Simulation summary

ωB97M-V//ωB97X-D3(BJ) predicts that the gas-phase dissociation Ta(NEt)F3⁺ → Ta(NEt)F2⁺ + F (remark: not checked against measurements) has a ΔE of dissociation at 0 K of 5.18 eV.

ωB97M-V//ωB97X-D3(BJ) gives the gas-phase dissociation WO(OH)⁻ → W(OH)⁻ + O (remark: not checked against measurements; a ground state's spin is unsure) a ΔE of dissociation at 0 K of 8.14 eV.

ωB97M-V//ωB97X-D3(BJ) gives the gas-phase dissociation SnMeI2⁻ → SnI2 + CH3⁻ (remark: not checked against measurements) a ΔE of dissociation at 0 K of 4.33 eV.

ωB97M-V//ωB97X-D3(BJ) predicts that IrOF⁺ → IrF⁺ + O (gas phase) (remark: not checked against measurements; unsure, as CCSD(T) disagrees; includes a large, rough spin-orbit shift) has a ΔE of dissociation at 0 K of 4.27 eV.

ωB97M-V//ωB97X-D3(BJ) predicts that the gas-phase dissociation MoO2Cl2(OH2)⁻ (in loosely held pieces) → MoOCl2(OH2)⁻ (as loosely held pieces) + O (remark: not checked against measurements) has a ΔE of dissociation at 0 K of 6.36 eV.

ωB97M-V//ωB97X-D3(BJ) gives AuCl(NH3)⁺ → Au(NH3)⁺ + Cl (gas phase) (remark: not checked against measurements) a ΔE of dissociation at 0 K of 1.92 eV.

ωB97M-V//ωB97X-D3(BJ) gives the gas-phase dissociation GaH2(NHMe)⁺ → GaH2 + NHMe⁺ (rearranged) (remark: not checked against measurements) a ΔE of dissociation at 0 K of 1.22 eV.

ωB97M-V//ωB97X-D3(BJ) gives the gas-phase dissociation SiCl2(SMe)⁺ → SiCl2⁺ + SMe (remark: not checked against measurements) a ΔE of dissociation at 0 K of 4.38 eV.

ωB97M-V//ωB97X-D3(BJ) gives the reaction WHCl3⁺(g) → WCl3(g) + H⁺(g) (remark: not checked against measurements) a ΔE of dissociation at 0 K of 7.95 eV.

ωB97M-V//ωB97X-D3(BJ) gives the gas-phase dissociation GaF3(NHMe2)⁺ (in loosely held pieces) → GaF2(NHMe2)⁺ + F (remark: not checked against measurements) a ΔE of dissociation at 0 K of 2.90 eV.

ωB97M-V//ωB97X-D3(BJ) gives the unimolecular decomposition of the isolated ReO(OH) cation to ReO + OH⁺ (remark: not checked against measurements; a ground state's spin is unsure; lacks the spin-orbit correction) a ΔE of dissociation at 0 K of 9.57 eV.

ωB97M-V//ωB97X-D3(BJ) predicts that the gas-phase dissociation InMe2(vinyl)⁺ → InMe(vinyl)⁺ + CH3 (remark: not checked against measurements) has a ΔE of dissociation at 0 K of 0.49 eV.

ωB97M-V//ωB97X-D3(BJ) gives the gas-phase dissociation Mg(NH2)(OtBu)⁻ → Mg(OtBu) + NH2⁻ (remark: not checked against measurements) a ΔE of dissociation at 0 K of 3.15 eV.

ωB97M-V//ωB97X-D3(BJ) predicts that the gas-phase dissociation As(OEt)2⁺ → As(OEt) + OEt⁺ (rearranged) (remark: not checked against measurements) has a ΔE of dissociation at 0 K of 2.53 eV.

ωB97M-V//ωB97X-D3(BJ) predicts that H atom loss from gas-phase IrH(PF3)4⁻ to give Ir(PF3)4⁻ (remark: not checked against measurements) has a ΔE of dissociation at 0 K of 0.43 eV.

ωB97M-V//ωB97X-D3(BJ) predicts that the gas-phase dissociation Mo(cod)(CO)4⁺ → Mo(cod)(CO)3⁺ + CO (cod: 1,5-cyclooctadiene) (remark: not checked against measurements; far from the other functionals) has a ΔE of dissociation at 0 K of 1.32 eV.

ωB97M-V//ωB97X-D3(BJ) gives the gas-phase dissociation AuMe⁻ → Au⁻ + CH3 (remark: not checked against measurements) a ΔE of dissociation at 0 K of 1.20 eV.

ωB97M-V//ωB97X-D3(BJ) gives the gas-phase dissociation SnMe3Cl⁻ → SnMe3⁻ + Cl (remark: not checked against measurements) a ΔE of dissociation at 0 K of 2.88 eV.

ωB97M-V//ωB97X-D3(BJ) predicts that the reaction TiCl2Br⁺(g) → TiCl2(g) + Br⁺(g) (remark: not checked against measurements; unsure, as CCSD(T) disagrees) has a ΔE of dissociation at 0 K of 6.24 eV.

ωB97M-V//ωB97X-D3(BJ) gives the gas-phase dissociation ZnCl(dmp)⁻ → ZnCl⁻ + dmp (dmp: 3-dimethylaminopropyl) (remark: not checked against measurements; the ion is at best metastable; a dipole-bound anion wouldn't show in this basis) a ΔE of dissociation at 0 K of 1.20 eV.

ωB97M-V//ωB97X-D3(BJ) predicts that the gas-phase dissociation GeH2(iBu)⁺ → GeH2 + iBu⁺ (rearranged) (remark: not checked against measurements) has a ΔE of dissociation at 0 K of 1.51 eV.

ωB97M-V//ωB97X-D3(BJ) gives the gas-phase dissociation ZnEt(NHtBu)⁻ → ZnEt⁻ + NHtBu (remark: not checked against measurements; the ion is at best metastable) a ΔE of dissociation at 0 K of 2.21 eV.

ωB97M-V//ωB97X-D3(BJ) gives the gas-phase dissociation MoCl2Br⁻ → MoCl2⁻ + Br (remark: not checked against measurements) a ΔE of dissociation at 0 K of 3.49 eV.

ωB97M-V//ωB97X-D3(BJ) gives F atom loss from gas-phase Ta(CF3)F4⁻ to give Ta(CF3)F3⁻ (remark: not checked against measurements) a ΔE of dissociation at 0 K of 5.81 eV.

ωB97M-V//ωB97X-D3(BJ) predicts that SiHF2Cl⁺ → SiF2Cl⁺ + H (gas phase) (remark: not checked against measurements) has a ΔE of dissociation at 0 K of 0.45 eV.

ωB97M-V//ωB97X-D3(BJ) predicts that the gas-phase dissociation BiF5⁻ → BiF4⁻ + F (remark: not checked against measurements; unsure, as CCSD(T) disagrees) has a ΔE of dissociation at 0 K of 1.87 eV.

ωB97M-V//ωB97X-D3(BJ) gives the gas-phase dissociation Si2H6⁻ → SiH3⁻ + SiH3 (remark: not checked against measurements; the ion is at best metastable) a ΔE of dissociation at 0 K of 1.29 eV.

ωB97M-V//ωB97X-D3(BJ) predicts that gas-phase cleavage of the Zn⁺–F bond in ZnF⁺ to give Zn⁺ and F (remark: not checked against measurements) has a ΔE of dissociation at 0 K of 2.93 eV.

ωB97M-V//ωB97X-D3(BJ) gives the gas-phase dissociation Te(OMe)2⁻ → Te(OMe) + OCH3⁻ (remark: not checked against measurements) a ΔE of dissociation at 0 K of 1.99 eV.

ωB97M-V//ωB97X-D3(BJ) gives the gas-phase dissociation Mo(iPrCp)2⁻ → Mo(iPrCp) + iPrCp⁻ (remark: not checked against measurements) a ΔE of dissociation at 0 K of 4.39 eV.

ωB97M-V//ωB97X-D3(BJ) predicts that the gas-phase dissociation RhH(CO)4⁻ (rearranged) → Rh(CO)4 + H⁻ (remark: not checked against measurements) has a ΔE of dissociation at 0 K of 2.48 eV.

ωB97M-V//ωB97X-D3(BJ) predicts that the reaction MoF2Cl3⁺(g) → MoF2Cl2(g) + Cl⁺(g) (remark: not checked against measurements) has a ΔE of dissociation at 0 K of 5.57 eV.